Computed values

1. an O vacancy in amorphous In-Si-Zn oxide (In:Si:Zn = 3:1:2): HISS (remark: a learned potential made the glass; not checked against measurements) σ(E_m,min) over sites, single vacancy hop, q = +2 0.41 eV
2. gas-phase dissociative electron attachment e⁻ + NbF5(NHMe2) → NbF4(NHMe2) + F⁻: r2SCAN-D4//ωB97X-D3(BJ) (remark: not checked against measurements) thermochemical threshold at 0 K 2.42 eV
3. H-terminated Si0.5Ge0.5(100)-(2×1) with one H per dimer atom, etch step (*GeH)(*Si)2Si(OH) + H2O(g) + H2O(g) → (*Si)2Si(OH)2 + *GeH2 + H2O(g) (H2O breaking the Si-Ge dimer bond, with a second H2O as the proton's relay), at the Si that starts bonded to O at 1.66, Si at 2.35, Si at 2.36 and Ge at 2.47 Å, whose 2.47 Å bond breaks, 1.22 nm² cell: transition-state theory on r2SCAN+rVV10 (remark: this method missed its lab check on barriers; one random arrangement of the alloy; the saddle may be that of another motion) log10(k/s⁻¹) for barrier crossing from the adsorbed state at 25 °C -3.7, log10(k/s⁻¹) for barrier crossing from the adsorbed state at 250 °C 2.7, log10(k/s⁻¹) for barrier crossing from the adsorbed state at 600 °C 6.0
4. a-In–Ga–Zn–O with cation ratio In:Ga:Zn = 1:3:2, O atom (bonded to 2 In and 1 Ga; to 2 In and 2 Ga without the defect; 3.58 Å from the defect) at interstitial H (charge -1; as H on metal; nearest metals Zn at 1.7 Å, Zn at 1.7 Å, Ga at 2.6 Å, Ga at 3.0 Å and Zn at 3.6 Å): HSE06 on r2SCAN geometries (remark: such values missed their lab check; a learned potential made the glass; usually not the lowest form at this charge; the sign means little, as η is near 1) C_Q(¹⁷O) 3.92 MHz
5. ZB InP, interstitial Ti (Ti_i) diffusion, path: the lowest for long-range travel, charge +4: r²SCAN (remark: this method missed its lab check) lowest eigenvalue of the saddle-point elastic dipole tensor relative to the orientation-averaged ground state (positive for lattice expansion) 0.0 eV, middle principal value of the elastic dipole difference between the transition state and the orientational average of the ground state, positive for expansion 2.4 eV, max. principal value of the migration dipole tensor, transition state minus orientational average of the ground state (> 0 for expansion) 2.4 eV
6. rearranged form of fluorinated β-Ga2O3(010), with terminal F and bridging F, recoil ejection of GaF from the surface, kick along the outward normal to the group GaF as a whole with ligands that it shared with its neighbours, which has 2 Ga-O, 3 Ga-F and 1 F-Ga bonds to the surface and whose Ga lies 1.57 Å below the highest atom, 1.37 nm² cell at 0 K: r2SCAN molecular dynamics (remark: not checked against measurements) residual outward E_trans of escaped GaF4 (est., E_recoil = 14.49 eV) 0.12 eV, residual outward E_trans of escaped GaF4 (est., E_recoil = 15.29 eV) 0.76 eV
7. diamond (111) face with all other surface sites capped by H atoms, reaction H(g) + SiH2Cl* → SiH2* + HCl(g) (abstraction by a radical) at a surface C atom, a neighbouring C bears H, 0.88 nm² cell: r2SCAN+rVV10 q_Bader of the reacting Si atom at the TS 2.48 e, q_Bader of the reacting Cl atom at the TS -0.58 e, q_Bader of the reacting H atom at the TS 0.07 e
8. F-terminated Si(100)-(2×1) (one F per dimer atom), Cl atom (bonded to Al) of intact adsorbed AlMe2Cl, coverage 0.85 per nm²: r2SCAN+rVV10 (remark: at best metastable, as a reacted form is lower) r(Cl-Al) 2.20 angstrom, height relative to the topmost heavy atom of the surface before adsorption -0.1 angstrom
9. interstitial H in amorphous In-Ga-Zn oxide (In:Ga:Zn = 1:4:1), 174-atom sample no. 5: DD-PBE0 + transition-state theory with r2SCAN prefactors (remark: a learned potential made the glass; the activation energy is too high, to judge by measurements) log10 of the diffusion prefactor in cm²/s (charge +1, 100 to 400 °C) -0.6
10. 4H-SiC in P63mc, Ge on Si's site next to O on C's site, in its lowest form at each charge: HSE06 (remark: not checked against measurements) V_rel (q = +1, E_F = VBM) 3.6 Å^3, relaxation volume in charge state +1 with the Fermi level at the conduction band minimum 4.0 Å^3, sensitivity of the defect formation energy to biaxial tensile strain in the (001) plane, charge state +1, electron chemical potential at the VBM -163 meV/%, strain derivative of the defect formation energy for uniaxial stress along [100] (tensile strain positive), charge state +1, E_F at the VBM, minimum over defect orientations -95 meV/%, formation energy change per unit tensile strain under [100] uniaxial stress, highest value over orientations, q = +1, E_F at the valence band maximum -4 meV/%
11. clean monoclinic HfO2(-111) surface, Cl atom (bonded to Si, and to Hf of the surface; Cl-Si 2.37 Å, Cl-surface Hf 2.70 Å; one of 2 alike) of intact adsorbed Si2Cl6, coverage 0.76 per nm²: PBEsol ΔSCF on r2SCAN+rVV10 geometries (remark: its lab check passed, but had no case like this; at best metastable, as a reacted form is lower) Cl 2p3/2 BE (vs. E_vac of the adsorbate-free surface, one-point calibration to experiment) 203.73 eV
12. monoclinic ZrO2 in P21/c, Hf on Zr's site next to N on O's site, charge 0, spin 1/2, on the O site with 3 Zr at a mean 2.09 Å, about C1 symmetry, nucleus: O with 3 Zr at 2.05 to 2.15 Å, 2.83 Å from the atom with the most spin: r2SCAN on HSE06 geometries (remark: this charge is never the stable one) spin-up minus spin-down electron count in the atom's Voronoi cell 0.029 electrons
13. amorphous Ga-Zn oxide (Ga:Zn = 1:1), O atom (bonded to 1 Ga and 3 Zn at 1.90 to 2.05 Å), defect-free, quenched sample 5: r2SCAN with semicore states (remark: such values missed their lab check; a learned potential made the glass) C_Q(¹⁷O) 1.25 MHz
14. anatase TiO2 with 1 S for O in 16 formula units, stress-free, space group P1, the ideal anatase cell's axes a ≤ b: r2SCAN+rVV10 (remark: not checked against measurements; functionals give different space groups; the cell is polar, so this may be a frozen ferroelectric's response; includes local shifts around the defects) point-charge polarization with formal ionic charges 7.8 μC cm⁻²
15. a bilayer of GaSe-type Ga2SSe (S-Ga-Ga-Se from the bottom) on PtSe2 in AbC BccB stacking, sites lettered from the bottom, anions in capitals, strained to a common lattice: rev-vdW-DF2 (remark: not checked against measurements) potential step ΔV (upper minus lower vacuum) 314.4 mV, interlayer C-mode frequency (rigid-layer approximation) 13.0 cm⁻¹, interlayer breathing mode frequency in the rigid-layer approximation 26.5 cm⁻¹
16. a-In–Ga–Zn–O with cation ratio In:Ga:Zn = 2:3:1, Ga atom (bonded to 4 O at 1.84 to 1.87 Å), defect-free, quenched sample 3: r2SCAN with semicore states (remark: such values missed their lab check; a learned potential made the glass) ⁷¹Ga quadrupole coupling constant (C_Q) -15.0 MHz
17. substrate-free Hf0.5Zr0.5O2 film 5 cation layers thick, cut parallel to the (211) plane of the antipolar Pbca crystal, indexed on a 10.0 × 5.2 × 5.1 Å cell, Hf and Zr in alternate planes, with 4 × (O replaced by 2 F) on each face per 90 Å² cell: r2SCAN+rVV10 (remark: not checked against measurements) ECN of cation layer 1 from the higher-vacuum-level face 6.4, ECN of cation layer 2 from the higher-vacuum-level face 6.8, ECN of cation layer 3 from the higher-vacuum-level face 6.8, ECN of cation layer 4 from the higher-vacuum-level face 6.8, ECN of cation layer 5 from the higher-vacuum-level face 6.4
18. 2H-WS2 in P63/mmc, Er on W's site, with the pure elements as reservoirs: HSE06 (remark: a hybrid suits this metal reservoir poorly; the guest's 4f shell is frozen; not checked against measurements) ΔH_f (E_F = E_VBM + E_g/2) 0.19 eV
19. gas-phase ion-pair formation e⁻ + PMe2(tBu) → PMe(tBu)⁺ + CH3⁻ + e⁻: CCSD(T)//ωB97X-D3(BJ) (remark: not checked against measurements) thermochemical threshold at 0 K 10.43 eV
20. argutite (GeO2), Al_i, charge +3: HSE06 Al-O bond length (2 nearest O atoms) 1.75 angstrom, Al–O stretching force constant for the 2 nearest O neighbors 16.6 eV/Å², aluminum–oxygen separation for the 3rd to 6th closest neighbouring oxygen atoms 1.94 angstrom, Al–O stretching force constant for the 3rd to 6th nearest O atoms 2.4 eV/Å²
21. amorphous In-Zn oxide (In:Zn = 1:3), O atom (bonded to 4 Zn; 2.84 Å from the defect) at an O vacancy holding one H (charge -1; as H on metal; the missing O was bonded to 2 In and 2 Zn; nearest metals Zn at 1.9 Å, In at 1.9 Å, Zn at 2.1 Å, In at 2.4 Å and Zn at 2.7 Å): r²SCAN (remark: such values missed their lab check; a learned potential made the glass; it may ionize in a larger cell; metals trap two of the electrons, and in HSE06 such forms are almost never as stable as charge +1) C_Q(¹⁷O) 4.22 MHz, electric field gradient asymmetry parameter 0.14
22. amorphous indium gallium oxide with an atomic In:Ga ratio of 3:1, O atom (bonded to 4 In; 3.79 Å from the defect) at an O vacancy (charge +2; the missing O was bonded to 3 In; nearest metals In at 2.4 Å, In at 2.6 Å, In at 2.8 Å, In at 2.8 Å and Ga at 2.9 Å): HSE06 on r2SCAN geometries (remark: such values missed their lab check; a learned potential made the glass) C_Q(¹⁷O) 3.24 MHz
23. MFM capacitor at V = 0 (film: Pca21 HfO2 (001), both electrodes: TiB2 (0001) with Ti termination), 8 cation planes thick, AlB2-type TiB2 strained to fit the film, abrupt single-domain model, polarization counted from cubic fluorite: LDA on r2SCAN+rVV10 geometries (remark: the same calculation in HSE06 missed its lab check) E_C − E_F at the interface that the polarisation points away from 0.87 eV, n-type SBH (polarization into the interface) 0.58 eV, φ_Bp at the interface where P points from the electrode into the film 3.40 eV, E_F − E_V at the interface that the polarisation points towards 3.68 eV
24. a regular Ga-O bond near the interface of SiO2 on the polar faces of GaN, 0.0 Å into the GaN from interface 1, the Ga face, (0001), of GaN against SiO2, total charge 0, reaction: Ga-O + H2 → Ga-H + H-O: HSE06 (remark: one path at one site in one model; an end point may not be fully relaxed; not checked against measurements) E_IS relative to neutral site + H2(g) 0.06 eV, E_TS − E(site⁰) − E(H2, gas) 0.15 eV, final-state energy relative to the isolated neutral site and gas-phase H2 -0.84 eV